r2SCAN gives Al substituting on the Si site at the (211) twin interface in C11b-type WSi2 (solute on the Si site 2.5 Å away from the interface plane, boundary area of 0.85 nm² per solute atom) (remark: not checked against measurements) a solute binding energy relative to a substitutional site in bulk WSi2, negative if bound of -0.07 eV.
RPBE on rescaled rev-vdW-DF2 geometries predicts that inward diffusion of H at the stepped Mo(321) surface (1.8 H atoms/nm², from its most stable site up to 2.15 Å deep to that 2.15 to 4.3 Å deep) has an Ea (overall, without ZPE) of 0.21 eV.
ωB97M-V//r2SCAN+rVV10 predicts that bis(diethylamino)silane adsorbed on model SiOCH: methylated a-SiO2, 2.8 Si-CH3 nm⁻², 1.4 OH nm⁻² (supercell area of 1.45 nm²) (remark: not checked against measurements; one patch of a glass that a learned potential made; the slab may have a lower form) has a non-dissociative adsorption energy (negative if bound) of -1.06 eV.
r2SCAN predicts that a Zn atom (bonded to 4 O; 3.10 Å from the defect) at interstitial H (charge -1; as H on metal; nearest metals Ga at 1.6 Å, Zn at 3.1 Å, Zn at 3.2 Å, Ga at 3.2 Å and Zn at 3.3 Å) in amorphous InGaZnO4 of low density (5.24 g/cm³) (remark: such values missed their lab check; a learned potential made the glass; usually not the lowest form at this charge; the sign means little, as η is near 1) has a C_Q (e²qQ/h) of ⁶⁷Zn of 18.7 MHz and an EFG asymmetry parameter η of 0.94.